PBEsol predicts that a neutral Ga antisite on the Mg site in monoclinic Ba<sub>2</sub>Mg<sub>2</sub>Ga [C2/c, No. 15] (40-atom supercell) (remark: doubtful: it relaxed to a cell whose proportions differ from the given one's by over 8%) has a density of electronic states g(E) within roughly 0.4 eV on either side of the Fermi level of 0.698 states/eV per atom.
AM05 gives a neutral Pd vacancy (site 2 of 5) in HfPd14Ag [P4/mmm] (32-atom cell) a density of electronic states g(E) within roughly 0.4 eV on either side of the Fermi level of 1.130 states/eV per atom.
rev-vdW-DF2 gives Hf substituting for La in cubic La<sub>3</sub>Pt<sub>3</sub>Bi<sub>4</sub> [I-43d, No. 220] (dopant: Hf, 16.7%) a density of electronic states g(E) within roughly 0.4 eV on either side of the Fermi level of 0.720 states/eV per atom.
PBEsol predicts that Al substituting for Zn in ScCo4Zn [F-43m] (1 in 4) has a density of electronic states g(E) within roughly 0.4 eV on either side of the Fermi level of 1.187 states/eV per atom, a spin polarisation near the Fermi level of -49.83 %, a net spin magnetic moment per cell of 15.35 μ_B and a maximum local spin moment of 1.080 μ_B.
LDA predicts that Nb substituting for W in trigonal HfWC [P31m, No. 157] (dopant: Nb, 11.1%) has a density of electronic states g(E) within roughly 0.4 eV on either side of the Fermi level of 0.510 states/eV per atom.
PBEsol predicts that Ag substituting for Ir in IrRhCoAl3 [P4mm] (1 in 4) has a density of electronic states g(E) within roughly 0.4 eV on either side of the Fermi level of 0.366 states/eV per atom, a spin polarisation near the Fermi level of 10.22 %, a net spin magnetic moment per cell of 1.996 μ_B and a maximum local spin moment of 0.544 μ_B.
HSE06 gives Ga substituting for Sn (8-fold site) in hexagonal Hf<sub>5</sub>Sn<sub>4</sub> [P6<sub>3</sub>/mcm, No. 193] (substitution level 1/16) a density of electronic states g(E) within roughly 0.4 eV on either side of the Fermi level of 0.412 states/eV per atom.
PBEsol predicts that Mn substituting for vanadium in trigonal Zr<sub>2</sub>VCN<sub>2</sub> [P3m1, No. 156] (substitution level 1/4) has a density of electronic states g(E) within roughly 0.4 eV on either side of the Fermi level of 0.343 states/eV per atom, a spin polarisation near the Fermi level of 9.66 %, a net spin magnetic moment per cell of 3.714 μ_B and a maximum local spin moment of 2.253 μ_B.
BEEF-vdW gives Co substituting for Ni in MgTiNi4 [F-43m] (1 in 16) a density of electronic states g(E) within roughly 0.4 eV on either side of the Fermi level of 0.924 states/eV per atom.
r2SCAN+rVV10 gives orthorhombic NiCuSn<sub>2</sub> [Pmma, No. 51] a density of electronic states g(E) within roughly 0.4 eV on either side of the Fermi level of 0.465 states/eV per atom.
HSE06 gives the neutral Sn vacancy (site 1 of 2) in rhombohedral Sn<sub>4</sub>BiTe<sub>5</sub> [R-3m, No. 166] (30-atom supercell) a density of electronic states g(E) within roughly 0.4 eV on either side of the Fermi level of 0.262 states/eV per atom.
r2SCAN+SOC predicts that Pt substituting for Cu (site 2 of 3) in Sr4Cu3Ga [Pmm2] (1 in 12) has a density of electronic states g(E) within roughly 0.4 eV on either side of the Fermi level of 0.636 states/eV per atom.